First-principles data

[PBEsol ΔSCF on HSE06 geometries] o-Hf₀.₅Zr₀.₅O₂(100)/a-SiO₂ heterostructure, O atom (bonded to 2 Hf at 2.12 to 2.19 Å and 2 Zr at 2.14 to 2.29 Å; 2.4 Å from the defect's centre; 5.1 Å into the orthorhombic Hf0.5Zr0.5O2 from the interface) at an O vacancy (charge 0; 5.9 Å into the orthorhombic Hf0.5Zr0.5O2 from the interface) in a stack (remark: atoms' shifts narrowly missed their lab check; one small model of the interface; the alloy is an ordered stand-in): core-level O 1s binding-energy shift (relative to the mean line inside the orthorhombic Hf0.5Zr0.5O2 without the defect) = 0.27 eV, initial-state part of the O 1s shift (relative to the mean line inside the orthorhombic Hf0.5Zr0.5O2 without the defect) = 0.34 eV, final-state (screening) part of the O 1s shift (relative to the mean line inside the orthorhombic Hf0.5Zr0.5O2 without the defect) = -0.07 eV
[HSE06] β-gallium oxide [C2/m], lithium–zirconium defect pair (LiGa–ZrGa), charge +1, spin 1, on the Ga site with 4 O at a mean 1.84 Å and the Ga site with 6 O at a mean 2.00 Å, about C1 symmetry, nucleus: Zr with 6 O at 2.03 to 2.17 Å, part of the defect, 4.85 Å from the atom with the most spin (remark: the isotropic part lacks core polarization): axial ⁹¹Zr hyperfine coupling b (A∥ = a + 2b) = -0.05 MHz
[HSE06+D3(BJ)//r2SCAN+rVV10] a 6-atom Zn cluster on bare wurtzite ZnO(10-10), unreacted with the surface (remark: the same calculation in r2SCAN+rVV10 missed its lab check; a larger cell may hold a lower, longer shape): energy of the heaped or upright form less the flat-lying form = 0.00 eV
[DD-PBE0 on HSE06 geometries] HfZrO4 [Pc], La on Hf's site next to La on Zr's site, polar orthorhombic phase, Hf and Zr in alternate (001) planes, charge -1, spin 1/2, about C1 symmetry, nucleus: Zr with 7 O at 2.03 to 2.26 Å, 2.26 Å from the atom with the most spin (remark: this charge is never the stable one; the defect's images may have set the spin's place; the isotropic part is numerically unsure by about 3 MHz; the isotropic part lacks core polarization): isotropic ⁹¹Zr hyperfine coupling a = 4.08 MHz
[PBEsol ΔSCF on r2SCAN geometries] zinc-blende indium phosphide, phosphorus–silicon defect pair (PIn–SiIn), charge +1, atom: P with 3 P at 2.24 to 2.27 Å, part of the defect (remark: such values missed their lab check, which had only other elements; one k-point can split like atoms by about 0.3 eV): core-level P 2p binding-energy shift (relative to the perfect crystal) = 1.72 eV
[r2SCAN] amorphous mixed oxide of indium, gallium and zinc in the atomic proportions 2:3:1, O atom (bonded to 2 Ga and 1 Zn; 2.76 Å from the defect) at interstitial H (charge -1; as a hydroxyl; nearest metals Zn at 2.3 Å, Ga at 2.5 Å, In at 2.7 Å, In at 3.0 Å and Ga at 3.1 Å) (remark: such values missed their lab check; a learned potential made the glass; it may ionize in a larger cell; metals trap two of the electrons, and in HSE06 such forms are almost never as stable as charge +1; includes a lasting rearrangement of the glass): quadrupole coupling C_Q of ¹⁷O = 5.01 MHz, field-gradient asymmetry η = 0.43
[r2SCAN + T-matrix and Boltzmann transport] rock-salt magnesium oxide, chromium at the magnesium position (CrMg), neutral defect with 4 unpaired electrons, concentration 1 × 10²⁰ cm⁻³ (remark: this method missed its lab check; leaves out scattering by the defect's spin or reorientation): mean phonon-defect scattering rate from the mass change alone (2 THz) = 0.13 ns⁻¹, mean phonon-defect scattering rate from the mass change alone (3 THz) = 0.88 ns⁻¹, mean phonon-defect scattering rate from the mass change alone (4 THz) = 4.2 ns⁻¹, mean phonon-defect scattering rate from the mass change alone (6 THz) = 87 ns⁻¹, mean phonon-defect scattering rate from the mass change alone (8 THz) = 46 ns⁻¹, mean phonon-defect scattering rate from the mass change alone (12 THz) = 16 ns⁻¹
[optB86b-vdW] bilayer of GaSe-type GaInSe2 (Se-In-Ga-Se from the bottom) on GaSe-type GaInSe2 (Se-Ga-In-Se from the bottom) in AbbA BaaB stacking, stacking listed bottom to top, anions in uppercase (remark: not checked against measurements): interlayer shear mode of rigid layers = 12.0 cm-1, interlayer breathing mode of rigid layers = 24.7 cm-1
[rev-vdW-DF2] AlH3(N(CH3)3) adsorbed on Al/Cu-terminated η2-CuAl(001) (axes b < c < a): shortest bond from adsorbate Al to surface Cu = 2.49 Å, shortest bond from adsorbate Al to surface Al = 2.65 Å, shortest bond from adsorbate H to surface Al = 1.73 Å, Al-N bond length within the adsorbate = 2.08 Å, longest C-N bond length within the adsorbate = 1.49 Å, longest Al-H bond length within the adsorbate = 1.81 Å
[PBEsol on r2SCAN geometries] Sb interstitial in a-TiN, largest interstitial voids as initial sites, relaxed, arithmetic mean over sites (remark: the same calculation in r2SCAN missed its lab check; a learned potential made the glass; other atoms move most in some hops; some hops don't start from their lowest state; the glass settled further at some sites; single hops understate the barrier to diffusion): barrier of the easiest single hop = 1.91 eV
[r2SCAN with semicore states] amorphous mixed oxide of indium, gallium and zinc in the atomic proportions 5:1:6, O atom (bonded to 2 In and 2 Zn at 1.93 to 2.27 Å), no defects, quench #7 (remark: such values missed their lab check; a learned potential made the glass): quadrupole coupling C_Q of ¹⁷O = 2.13 MHz
[optB88-vdW//rev-vdW-DF2] reaction AlH2(N(CH3)2)* → AlH2* + N(CH3)2* on Al-terminated D023-ZrAl3(110) (remark: the same calculation in rev-vdW-DF2 missed its lab check): activation barrier from the adsorbed reactant = 0.80 eV, energy of the transition state relative to the gas-phase reactant = -1.67 eV
[PBEsol on HSE06 geometries] 3C-silicon carbide [F4̄3m], zinc at the silicon position (ZnSi), 3C polytype, charge 0, spin 1, about C3v symmetry, nucleus: C with 3 Si at 1.85 to 1.87 Å and 1 Zn at 2.09 Å, with the most spin, mean of 3 alike: isotropic ¹³C hyperfine coupling a = 12.7 MHz, axial ¹³C hyperfine coupling b (A∥ = a + 2b) = 13.1 MHz, net spin on the atom (in its Voronoi cell) = 0.304 electrons
[r2SCAN+rVV10] free-standing (100) slab of polar orthorhombic (Pca21) HfO₂ with 6 cation layers, polar axis c, bare 1×2 supercell (51 Å²), 1 La_Hf and 1 F_O in the outermost cation layer (remark: not checked against measurements; the doped film is only metastable): mean change on doping in the bond vectors of cation layer 1 (counted from the face near the dopants) = 0.33 Å, mean change on doping in the bond vectors of cation layer 2 (counted from the face near the dopants) = 0.11 Å, mean change on doping in the bond vectors of cation layer 3 (counted from the face near the dopants) = 0.02 Å, mean change on doping in the bond vectors of cation layer 4 (counted from the face near the dopants) = 0.01 Å, mean change on doping in the bond vectors of cation layer 5 (counted from the face near the dopants) = 0.01 Å, mean change on doping in the bond vectors of cation layer 6 (counted from the face near the dopants) = 0.00 Å
[rev-vdW-DF2] N₂H₄* → NH₂NH* + H* step on an Ru(0001) slab with 1.9 chd per nm² already adsorbed, 1.59 nm² cell, chd: 1,3-cyclohexadiene (remark: this method missed its lab check on clean surfaces' barriers): activation barrier from the adsorbed reactant = 0.75 eV, reverse activation barrier from the separately adsorbed products = 1.60 eV
[LC-ωPBE-D3(BJ)/SMD//B3LYP-D4] water-induced Si–O bond scission in aqueous SiF₃-OSi(OH)₃ (a molecular model of SiO₂), pure water, 2 explicit water molecules added, via the associative pathway (remark: this method missed its lab check): Gibbs energy barrier at 25 °C (largest rise from the reactants or any minimum reached first) = 38.3 kJ/mol, log10 of the Eyring rate per bond in s⁻¹ (25 °C, in pure water) = 6.1